Relaxed structures from a DFT study of these cases:
- an O vacancy with 2 Al in place of 2 Hf beside it near the interface of monoclinic HfO2(001) on amorphous SiO2
- an O vacancy near the interface of monoclinic HfO2(001) on amorphous SiO2

They can include metastable forms and reference structures, such as a clean host or a free molecule. Learned potentials proposed many of the starting structures, and made any amorphous part.

A periodic cell (Al2Hf48O177Si39, charge +2), relaxed in r2SCAN:
266
Lattice="11.4649 0 0 0.1224 11.5557 0 0 0 26.6217" pbc="T T T"
O 10.552 1.808 0.12
O 0.566 4.079 0.068
O 2.92 8.646 0.107
O 7.986 8.812 0.109
O 3.522 11.335 0.105
O 1.204 6.747 0.194
O 6.247 4.163 0.321
O 2.854 2.305 0.54
O 9.687 5.301 0.512
O 0.632 9.327 0.513
O 7.508 0.255 0.657
Hf 5.718 11.4 0.732
O 5.464 7.015 0.8
Hf 3.55 6.794 1.044
Hf 10.043 9.01 0.993
Hf 0.846 2.239 1.23
Hf 7.852 4.486 1.274
Hf 9.203 0.777 1.429
Hf 4.804 3.193 1.409
Hf 0.185 5.579 1.588
Hf 2.477 10.115 1.564
Hf 6.882 7.972 1.682
O 1.265 0.322 1.788
O 8.382 2.673 1.829
O 3.703 4.893 1.778
O 5.951 9.729 1.921
O 10.701 7.354 2.007
O 5.559 1.45 2.389
O 10.21 10.687 2.424
O 7.82 6.172 2.47
O 0.992 3.787 2.553
O 3.376 8.38 2.591
O 8.678 8.677 2.732
O 10.889 1.753 2.752
O 1.791 6.298 2.78
O 3.957 10.983 2.774
O 6.385 4.021 2.857
O 10.389 5.117 3.22
O 8.227 0.563 3.321
O 3.638 2.863 3.254
O 1.332 9.753 3.285
O 5.976 7.592 3.521
Hf 0.302 0.018 3.673
Hf 7.237 2.3 3.724
Hf 2.714 4.631 3.704
Hf 9.575 6.987 3.721
Hf 4.941 9.371 3.773
Hf 4.069 1.065 4.053
Hf 1.869 7.95 4.146
Hf 8.759 10.306 4.128
Hf 10.946 3.365 4.162
Hf 6.409 5.696 4.195
O 2.031 0.805 4.42
O 8.944 3.044 4.533
O 4.414 5.402 4.497
O 6.752 10.052 4.498
O 11.32 7.585 4.557
O 5.969 1.33 5.079
O 1.401 3.654 5.105
O 8.31 5.952 5.12
O 10.646 10.571 5.074
O 3.751 8.268 5.18
O 11.243 1.492 5.354
O 6.704 3.804 5.443
O 2.159 6.106 5.401
O 9.041 8.411 5.372
O 4.472 10.751 5.368
O 3.702 2.072 5.924
O 10.586 4.428 5.936
O 1.472 9.003 5.934
O 8.391 11.314 5.993
O 6.052 6.615 6.079
Hf 1.699 1.765 6.293
Hf 10.953 8.667 6.329
Hf 6.382 11.002 6.335
Hf 8.584 4.085 6.376
Hf 4.026 6.385 6.391
Hf 10.011 0.468 6.747
Hf 5.42 2.765 6.76
Hf 0.868 5.087 6.765
Hf 7.79 7.385 6.789
Hf 3.225 9.677 6.763
O 6.824 9.164 7.135
O 2.252 11.474 7.052
O 9.086 2.281 7.187
O 4.474 4.558 7.163
O 11.427 6.896 7.205
O 6.345 1.077 7.729
O 1.761 3.394 7.711
O 10.994 10.314 7.677
O 8.657 5.698 7.757
O 4.137 7.986 7.793
O 0.218 1.333 7.952
O 2.547 5.955 8.039
O 9.466 8.244 8.008
O 4.897 10.561 7.968
O 7.126 3.647 8.099
O 11.221 4.729 8.548
O 2.138 9.334 8.533
O 9.018 0.173 8.641
O 4.372 2.452 8.562
O 6.798 7.111 8.728
Hf 1.217 11.154 8.878
Hf 8.072 1.948 9.009
Hf 3.416 4.233 8.979
Hf 10.333 6.555 9.006
Hf 5.811 8.883 8.987
Hf 4.88 0.642 9.336
Hf 0.27 2.938 9.361
Hf 2.621 7.582 9.441
Hf 9.562 9.841 9.367
Hf 7.164 5.267 9.466
O 2.855 0.274 9.682
O 7.559 9.7 9.75
O 9.739 2.648 9.942
O 5.171 4.919 9.876
O 0.626 7.123 9.901
O 11.479 10.067 10.229
O 2.108 3.179 10.304
O 6.784 0.929 10.365
O 9.048 5.543 10.372
O 4.521 7.813 10.412
O 0.526 0.94 10.55
O 2.905 5.651 10.649
O 5.293 10.297 10.571
O 9.782 8.004 10.667
O 7.553 3.449 10.757
O 4.47 1.668 11.08
O 11.337 4.119 11.104
Al 9.498 3.985 11.188
O 2.199 8.809 11.16
O 9.337 11.008 11.232
Hf 2.444 1.237 11.478
O 6.732 6.184 11.485
Hf 7.284 10.605 11.644
Al 11.096 11.274 11.615
Hf 4.735 5.948 11.654
Hf 0.193 8.158 11.668
Hf 6.284 2.389 11.872
Hf 3.937 9.5 11.895
Hf 1.568 4.619 12.035
Hf 8.416 7.049 12.293
O 7.684 8.86 12.342
O 4.944 3.908 12.438
O 3.029 11.155 12.42
O 1.462 6.84 12.634
O 10.878 9.761 12.647
O 2.51 2.902 12.835
O 7.611 0.782 12.941
O 9.329 4.434 12.887
O 0.299 0.542 13.011
O 10.389 6.742 12.995
O 4.021 7.756 13.023
O 5.623 10.652 13.094
O 3.327 5.415 13.335
O 4.611 1.597 13.544
Si 3.96 3.157 13.536
O 0.466 4.631 13.645
Si 2.746 6.903 13.628
O 6.95 3.003 13.716
Si 10.447 5.226 13.779
O 1.339 9.744 14.135
Si 4.972 0.143 14.188
O 7.946 6.836 14.226
Si 7.507 1.651 14.302
Si 0.589 11.247 14.363
O 3.886 3.467 15.076
O 2.282 7.448 15.079
O 6.247 0.703 15.191
O 4.074 10.997 15.171
O 10.674 10.965 15.183
O 1.521 0.433 15.376
O 10.156 5.117 15.378
O 8.876 8.986 15.425
Si 1.471 8.787 15.488
Si 8.099 7.558 15.656
O 8.164 1.851 15.789
O 11.424 8.569 15.969
Si 10.202 9.655 16.035
Si 2.816 11.193 16.171
O 6.659 7.845 16.327
Si 6.757 1.583 16.617
Si 4.397 3.676 16.574
O 2.289 9.701 16.551
O 5.795 2.846 16.781
O 4.579 5.257 16.75
O 8.882 6.733 16.828
Si 10.078 5.646 16.907
O 3.247 0.454 17.424
O 11.453 6.369 17.371
O 3.255 3.101 17.551
O 4.444 7.785 17.603
O 9.935 10.068 17.557
Si 5.984 8.303 17.71
O 6.208 9.894 17.832
Si 4.026 6.247 17.913
O 6.883 0.769 17.951
O 9.832 4.528 18.094
O 2.451 6.101 18.058
Si 2.888 1.745 18.345
Si 0.976 6.307 18.645
O 1.323 1.672 18.68
Si 6.815 10.976 18.865
O 6.556 7.676 19.106
Si 9.855 10.492 19.106
O 4.782 5.743 19.25
O 10.559 0.305 19.288
O 0.971 7.658 19.519
O 8.273 10.636 19.473
O 3.857 1.685 19.617
Si 10.545 4.291 19.566
O 0.51 5.058 19.556
Si 0.169 1.395 19.788
O 10.79 2.749 19.942
Si 6.017 6.447 20.015
O 5.702 11.212 19.998
O 10.539 9.382 20.058
O 7.233 5.428 20.248
O 1.663 10.033 20.431
Si 0.541 8.843 20.502
Si 4.625 0.763 20.696
O 9.674 4.873 20.797
O 0.925 0.906 21.152
O 5.663 1.72 21.474
Si 8.222 4.998 21.455
O 5.414 6.849 21.477
Si 1.993 11.187 21.544
O 3.449 0.032 21.556
O 7.669 3.561 22.031
O 5.156 4.22 22.007
O 0.473 8.37 22.059
Si 6.17 2.992 22.317
Si 5.014 5.734 22.582
O 8.239 6.167 22.607
O 1.563 10.57 22.997
O 3.541 5.874 23.179
Si 0.674 9.251 23.401
O 6.081 2.468 23.861
O 6.001 5.864 23.861
Si 7.415 6.607 23.947
O 10.705 9.692 23.987
O 7.161 8.176 24.24
O 10.223 0.64 24.333
O 11.242 2.967 24.436
O 1.768 4.593 24.394
O 8.271 10.455 24.534
O 3.594 1.452 24.613
Si 3.251 5.155 24.604
O 1.356 8.388 24.589
O 10.786 5.51 24.753
Si 9.819 10.738 24.812
Si 4.878 2.441 24.914
O 4.224 3.912 24.988
Si 0.365 4.332 25.072
Si 11.146 1.583 25.217
O 8.209 6.028 25.244
Si 7.302 9.402 25.303
O 1.194 1.084 25.693
O 3.421 6.191 25.792
Si 9.733 6.211 25.754
O 5.977 10.182 25.773
Si 2.825 1.107 25.996
O 10.189 7.717 26.021
Si 1.424 8.235 26.185
O 5.306 1.843 26.386
O 9.988 10.754 26.441

A periodic cell (Al2Hf48O177Si39, charge +2), relaxed in r2SCAN:
266
Lattice="11.4649 0 0 0.1224 11.5557 0 0 0 26.6217" pbc="T T T"
O 10.551 1.829 0.119
O 0.567 4.098 0.071
O 2.922 8.662 0.116
O 7.986 8.824 0.11
O 3.524 11.352 0.107
O 1.206 6.764 0.202
O 6.244 4.176 0.321
O 2.855 2.322 0.541
O 9.682 5.319 0.513
O 0.63 9.343 0.512
O 7.507 0.278 0.644
Hf 5.718 11.415 0.726
O 5.462 7.024 0.806
Hf 10.042 9.024 0.997
Hf 3.546 6.808 1.058
Hf 0.843 2.256 1.232
Hf 7.849 4.503 1.279
Hf 9.205 0.794 1.427
Hf 4.799 3.205 1.409
Hf 0.182 5.595 1.595
Hf 2.476 10.131 1.572
Hf 6.878 7.988 1.687
O 1.264 0.338 1.789
O 8.377 2.688 1.824
O 3.702 4.905 1.784
O 5.946 9.745 1.919
O 10.703 7.372 2.013
O 5.554 1.462 2.382
O 10.206 10.703 2.421
O 7.817 6.187 2.476
O 0.989 3.801 2.558
O 3.372 8.393 2.598
O 10.882 1.77 2.744
O 8.675 8.69 2.734
O 1.79 6.311 2.786
O 3.951 10.994 2.783
O 6.382 4.035 2.859
O 10.386 5.136 3.222
O 8.219 0.578 3.31
O 3.636 2.876 3.257
O 1.325 9.766 3.286
O 5.97 7.604 3.522
Hf 0.294 0.035 3.672
Hf 7.234 2.316 3.728
Hf 2.713 4.644 3.712
Hf 9.573 7.003 3.729
Hf 4.937 9.384 3.78
Hf 4.066 1.078 4.058
Hf 8.749 10.324 4.127
Hf 10.943 3.381 4.166
Hf 6.407 5.71 4.202
Hf 1.866 7.965 4.157
O 2.028 0.817 4.42
O 8.939 3.067 4.527
O 4.412 5.416 4.503
O 6.745 10.059 4.5
O 11.318 7.593 4.569
O 5.963 1.346 5.077
O 1.399 3.67 5.108
O 8.309 5.969 5.125
O 10.638 10.587 5.069
O 3.749 8.282 5.188
O 11.236 1.51 5.331
O 6.699 3.819 5.448
O 2.158 6.122 5.409
O 9.04 8.428 5.381
O 4.471 10.765 5.375
O 3.698 2.086 5.929
O 10.585 4.444 5.943
O 1.468 9.026 5.936
O 8.375 11.34 5.965
O 6.052 6.631 6.086
Hf 1.689 1.784 6.287
Hf 10.948 8.685 6.34
Hf 6.376 11.015 6.343
Hf 8.579 4.105 6.384
Hf 4.026 6.395 6.402
Hf 9.993 0.486 6.73
Hf 5.419 2.773 6.769
Hf 0.863 5.112 6.779
Hf 7.793 7.399 6.806
Hf 3.228 9.689 6.773
O 6.829 9.184 7.149
O 2.26 11.492 7.053
O 9.072 2.299 7.173
O 4.468 4.564 7.168
O 11.442 6.928 7.23
O 6.326 1.085 7.732
O 1.756 3.413 7.713
O 10.988 10.337 7.67
O 8.659 5.711 7.767
O 4.137 7.997 7.801
O 0.211 1.358 7.907
O 2.549 5.97 8.048
O 9.468 8.261 8.031
O 4.884 10.567 7.981
O 7.119 3.655 8.104
O 2.132 9.342 8.541
O 8.992 0.184 8.583
O 4.358 2.456 8.575
O 11.231 4.768 8.567
O 6.794 7.12 8.731
Hf 1.204 11.175 8.852
Hf 8.06 1.946 9.002
Hf 3.409 4.238 8.985
Hf 10.356 6.597 9.04
Hf 5.805 8.893 8.999
Hf 0.258 2.946 9.347
Hf 4.841 0.644 9.369
Hf 9.556 9.89 9.377
Hf 7.172 5.278 9.467
Hf 2.624 7.593 9.454
O 2.814 0.279 9.714
O 7.564 9.687 9.765
O 9.719 2.688 9.91
O 5.178 4.924 9.864
O 0.646 7.143 9.954
O 11.483 10.074 10.223
O 2.093 3.177 10.311
O 6.759 0.938 10.364
O 9.056 5.578 10.38
O 4.528 7.808 10.422
O 0.461 0.987 10.46
O 2.913 5.643 10.648
O 5.289 10.287 10.579
O 9.821 8.034 10.724
O 7.559 3.466 10.78
O 4.435 1.67 11.102
O 11.324 4.101 11.118
Al 9.484 4.008 11.187
O 2.236 8.818 11.192
O 9.321 11.076 11.181
Hf 2.343 1.214 11.524
O 6.745 6.193 11.483
Al 11.065 11.309 11.543
Hf 7.345 10.629 11.64
Hf 4.755 5.93 11.653
Hf 0.228 8.201 11.739
Hf 6.284 2.381 11.882
Hf 3.994 9.46 11.941
Hf 1.58 4.611 12.011
Hf 8.441 7.046 12.296
O 4.967 3.904 12.429
O 7.708 8.86 12.356
O 3.147 11.161 12.419
O 1.509 6.826 12.648
O 11.215 9.914 12.733
O 0.556 0.511 12.836
O 2.512 2.896 12.832
O 7.644 0.804 12.944
O 9.332 4.555 12.879
O 4.072 7.67 13.03
O 10.432 6.824 13.051
O 5.681 10.664 13.091
O 3.333 5.336 13.323
O 4.651 1.619 13.548
Si 3.96 3.179 13.532
O 0.47 4.652 13.629
O 6.987 3.025 13.711
Si 2.792 6.832 13.658
Si 10.472 5.291 13.802
Si 0.661 10.874 14.017
O 1.662 9.476 14.088
Si 5 0.153 14.18
O 7.961 6.823 14.233
Si 7.531 1.671 14.306
O 10.771 10.782 14.992
O 3.889 3.449 15.084
O 1.487 0.179 15.156
O 6.28 0.711 15.185
O 2.405 7.26 15.166
O 4.13 10.974 15.16
O 10.216 5.155 15.401
Si 1.64 8.656 15.506
O 8.974 8.885 15.493
Si 8.108 7.511 15.684
O 8.186 1.87 15.794
O 0.095 8.478 15.919
Si 10.343 9.567 15.986
Si 2.785 11.12 16.065
O 6.665 7.867 16.312
Si 6.778 1.581 16.617
Si 4.406 3.66 16.58
O 2.394 9.617 16.573
O 5.804 2.833 16.788
O 4.6 5.241 16.755
Si 10.068 5.618 16.95
O 8.804 6.624 16.866
O 3.115 0.486 17.287
O 11.382 6.41 17.475
O 10.152 10.108 17.482
O 3.266 3.107 17.57
O 4.431 7.767 17.572
Si 5.96 8.307 17.688
O 6.164 9.901 17.816
O 6.909 0.756 17.945
Si 4.009 6.233 17.896
O 2.43 6.07 18.015
O 9.863 4.455 18.098
Si 2.868 1.719 18.295
O 1.32 1.708 18.708
Si 0.985 6.28 18.679
Si 6.857 10.946 18.834
Si 9.94 10.461 19.039
O 6.532 7.687 19.088
O 10.585 0.287 19.329
O 4.748 5.761 19.257
O 8.339 10.548 19.337
O 3.891 1.548 19.516
Si 10.558 4.256 19.585
O 0.53 5.012 19.572
O 1.064 7.602 19.591
Si 0.189 1.387 19.822
O 10.789 2.725 20.012
Si 5.996 6.463 20.004
O 10.598 9.329 19.986
O 5.816 11.187 20.037
O 7.217 5.448 20.235
O 1.701 10.016 20.44
Si 0.586 8.822 20.505
Si 4.668 0.724 20.659
O 9.664 4.881 20.78
O 0.972 0.892 21.168
O 5.644 1.756 21.422
Si 8.211 5.013 21.435
O 3.5 0.005 21.544
O 5.408 6.87 21.472
Si 2.041 11.172 21.547
O 7.651 3.579 22.014
O 5.138 4.243 22.001
O 0.47 8.387 22.07
Si 6.151 3.008 22.29
Si 5.009 5.756 22.577
O 8.237 6.179 22.592
O 1.611 10.563 23.005
O 3.542 5.905 23.188
Si 0.696 9.264 23.407
O 6.06 2.468 23.829
O 6.003 5.879 23.853
Si 7.419 6.617 23.935
O 10.733 9.721 24
O 7.166 8.187 24.236
O 10.219 0.662 24.336
O 11.247 2.986 24.437
O 1.772 4.61 24.398
O 8.284 10.458 24.529
O 3.586 1.468 24.612
Si 3.254 5.174 24.606
O 1.365 8.39 24.595
O 10.792 5.53 24.757
Si 9.827 10.756 24.814
Si 4.874 2.455 24.9
O 4.229 3.93 24.983
Si 0.369 4.351 25.075
Si 11.146 1.603 25.217
O 8.214 6.039 25.232
Si 7.309 9.411 25.3
O 1.192 1.099 25.697
O 3.417 6.201 25.805
Si 9.732 6.226 25.753
O 5.987 10.197 25.767
Si 2.823 1.123 25.998
O 10.187 7.732 26.024
Si 1.428 8.25 26.19
O 5.307 1.861 26.375
O 9.986 10.772 26.445

A periodic cell (Al2Hf48O177Si39, charge +1, net moment 1 μB), relaxed in r2SCAN:
266
Lattice="11.4649 0 0 0.1224 11.5557 0 0 0 26.6217" pbc="T T T"
O 10.566 1.826 0.147
O 0.583 4.075 0.088
O 2.973 8.632 0.126
O 8.018 8.822 0.114
O 3.537 11.329 0.111
O 1.247 6.734 0.231
O 6.288 4.151 0.326
O 2.886 2.311 0.526
O 9.708 5.325 0.509
O 0.685 9.323 0.548
O 7.554 0.266 0.638
Hf 5.784 11.414 0.684
O 5.545 7.024 0.802
Hf 3.635 6.783 1.018
Hf 10.091 9.018 0.997
Hf 0.875 2.244 1.246
Hf 7.881 4.498 1.283
Hf 9.222 0.782 1.437
Hf 4.841 3.186 1.365
Hf 0.229 5.592 1.596
Hf 2.521 10.111 1.576
Hf 6.928 8.001 1.696
O 1.308 0.33 1.806
O 3.754 4.893 1.789
O 8.436 2.696 1.856
O 5.978 9.755 1.919
O 10.741 7.364 2.025
O 5.589 1.467 2.354
O 10.251 10.703 2.445
O 7.864 6.19 2.487
O 1.035 3.794 2.562
O 3.418 8.387 2.609
O 10.938 1.763 2.781
O 1.82 6.298 2.811
O 8.728 8.693 2.75
O 3.976 10.989 2.803
O 6.428 4.04 2.865
O 3.667 2.865 3.238
O 10.428 5.128 3.238
O 8.252 0.571 3.319
O 1.367 9.759 3.3
O 6.017 7.613 3.533
Hf 0.352 0.027 3.686
Hf 7.293 2.327 3.716
Hf 2.768 4.639 3.699
Hf 9.626 6.999 3.734
Hf 4.979 9.388 3.774
Hf 4.114 1.082 4.036
Hf 1.914 7.957 4.149
Hf 8.813 10.325 4.133
Hf 10.999 3.381 4.172
Hf 6.46 5.719 4.193
O 2.077 0.815 4.437
O 4.463 5.423 4.498
O 6.803 10.062 4.501
O 8.996 3.048 4.557
O 11.365 7.59 4.59
O 6.01 1.351 5.061
O 1.448 3.674 5.109
O 8.359 5.97 5.133
O 10.699 10.585 5.102
O 3.794 8.286 5.191
O 11.299 1.51 5.391
O 6.76 3.827 5.446
O 2.211 6.126 5.414
O 9.097 8.434 5.404
O 4.523 10.765 5.383
O 3.748 2.093 5.911
O 10.638 4.459 5.949
O 1.518 9.026 5.941
O 8.442 11.35 5.981
O 6.105 6.645 6.082
Hf 1.753 1.775 6.303
Hf 6.439 11.01 6.324
Hf 8.639 4.102 6.383
Hf 4.08 6.412 6.382
Hf 11.007 8.69 6.358
Hf 5.471 2.779 6.732
Hf 10.061 0.468 6.766
Hf 0.921 5.114 6.764
Hf 7.845 7.403 6.801
Hf 3.263 9.701 6.765
O 4.526 4.575 7.139
O 2.287 11.489 7.075
O 9.174 2.307 7.207
O 6.886 9.192 7.15
O 11.512 6.938 7.255
O 6.404 1.097 7.708
O 1.8 3.416 7.7
O 11.056 10.324 7.728
O 8.716 5.72 7.765
O 4.176 8.013 7.801
O 0.271 1.33 8.02
O 2.605 5.974 8.036
O 4.954 10.577 7.979
O 7.195 3.657 8.101
O 9.518 8.257 8.073
O 4.423 2.466 8.526
O 2.167 9.35 8.538
O 9.049 0.179 8.617
O 11.292 4.777 8.571
O 6.84 7.133 8.714
Hf 3.491 4.26 8.949
Hf 1.275 11.162 8.929
Hf 8.144 1.96 9.007
Hf 5.853 8.902 8.996
Hf 10.439 6.616 9.06
Hf 4.973 0.67 9.298
Hf 0.31 2.971 9.351
Hf 7.268 5.301 9.436
Hf 2.689 7.599 9.441
Hf 9.589 9.879 9.429
O 2.928 0.325 9.648
O 5.268 4.96 9.82
O 7.58 9.681 9.787
O 9.795 2.647 9.969
O 0.698 7.183 10.005
O 2.153 3.219 10.267
O 11.487 10.172 10.341
O 6.838 0.966 10.355
O 9.139 5.601 10.357
O 4.586 7.833 10.414
O 3.009 5.638 10.612
O 5.308 10.324 10.618
O 0.621 1.019 10.68
O 7.65 3.507 10.787
O 9.898 8.093 10.802
O 4.565 1.759 11.004
O 11.357 4.127 11.102
O 2.293 8.865 11.1
Al 9.526 4.033 11.206
O 9.281 11.027 11.213
Hf 2.622 1.326 11.415
O 6.839 6.254 11.441
Hf 4.86 5.992 11.578
Al 10.953 11.543 11.553
Hf 7.315 10.598 11.674
Hf 0.364 8.293 11.777
Hf 6.368 2.413 11.883
Hf 1.593 4.629 11.96
Hf 3.962 9.547 11.963
Hf 8.522 7.083 12.325
O 5.105 4.004 12.388
O 7.714 8.878 12.428
O 2.996 11.22 12.402
O 1.605 6.721 12.493
O 2.589 2.967 12.793
O 9.379 4.71 12.855
O 11.379 10.21 12.93
O 7.555 0.749 12.979
O 4.066 7.675 13.009
O 10.688 0.984 13.074
O 10.533 6.934 13.12
O 5.528 10.692 13.183
O 3.417 5.283 13.349
O 4.721 1.772 13.426
Si 4.007 3.424 13.49
O 0.518 4.674 13.614
Si 2.811 6.784 13.591
O 1.517 8.975 13.583
O 7.136 3.041 13.697
Si 10.551 5.367 13.8
Si 4.915 0.329 14.149
Si 11.299 11.422 14.107
O 7.965 6.83 14.245
Si 7.545 1.656 14.321
O 1.126 0.195 14.82
O 4.014 3.475 15.073
O 2.275 7.178 15.078
O 3.879 11.478 15.141
O 6.199 0.793 15.198
Si 1.443 8.582 15.187
O 10.256 10.932 15.235
O 10.275 5.21 15.399
O 11.38 8.557 15.65
Si 7.977 7.423 15.732
O 8.767 8.854 15.737
O 8.172 1.824 15.829
Si 2.433 11.244 15.801
Si 10.157 9.546 16.088
O 2.251 9.659 16.067
O 6.503 7.729 16.326
Si 6.748 1.592 16.638
Si 4.407 3.651 16.605
O 5.83 2.881 16.869
O 4.51 5.229 16.855
Si 10.007 5.602 16.944
O 8.65 6.474 16.877
O 2.338 0.468 17.181
O 3.231 2.982 17.475
O 11.226 6.518 17.523
O 4.297 7.794 17.599
O 10.294 9.896 17.64
Si 5.852 8.28 17.689
O 6.147 9.867 17.791
O 6.851 0.725 17.944
Si 3.876 6.257 17.94
O 9.873 4.388 18.049
O 2.292 6.09 17.991
Si 2.701 1.649 18.213
Si 0.866 6.327 18.692
Si 6.848 10.904 18.822
O 1.317 1.94 18.952
O 6.415 7.687 19.1
Si 9.966 10.452 19.116
O 3.893 1.176 19.176
O 10.606 0.31 19.285
O 4.57 5.829 19.336
O 8.351 10.545 19.293
Si 10.488 4.249 19.578
O 0.443 5.038 19.573
O 0.978 7.645 19.602
Si 0.127 1.429 19.92
Si 5.877 6.48 20.036
O 10.67 2.734 20.099
O 5.856 11.114 20.077
O 7.086 5.439 20.205
O 10.569 9.415 20.196
Si 4.631 0.672 20.522
O 1.696 10.024 20.467
Si 0.574 8.84 20.584
O 9.55 4.926 20.698
O 5.504 1.869 21.159
O 0.861 0.857 21.261
Si 8.11 5.006 21.386
O 3.456 0.084 21.485
O 5.37 6.908 21.521
Si 2.017 11.182 21.579
O 7.575 3.547 21.926
O 5.094 4.281 21.989
O 0.543 8.355 22.129
Si 6.059 2.994 22.175
O 8.173 6.155 22.549
Si 4.984 5.776 22.618
O 1.673 10.543 23.04
O 3.516 5.908 23.216
Si 0.75 9.25 23.462
O 5.964 2.326 23.66
O 5.997 5.876 23.877
Si 7.423 6.604 23.934
O 10.784 9.727 24.011
O 7.194 8.174 24.231
O 10.228 0.658 24.354
O 1.811 4.536 24.426
O 11.242 2.978 24.459
O 8.327 10.435 24.537
O 3.543 1.416 24.585
Si 3.284 5.131 24.629
O 1.409 8.37 24.639
Si 4.857 2.376 24.826
O 10.848 5.533 24.765
Si 9.863 10.744 24.841
O 4.281 3.874 24.908
Si 0.396 4.333 25.094
Si 11.151 1.597 25.243
O 8.268 6.022 25.19
Si 7.339 9.396 25.303
O 1.193 1.085 25.723
O 6.007 10.174 25.744
O 3.51 6.132 25.817
Si 9.773 6.23 25.75
Si 2.831 1.095 26.002
O 10.222 7.735 26.027
Si 1.468 8.215 26.236
O 5.327 1.815 26.299
O 10.048 10.76 26.46
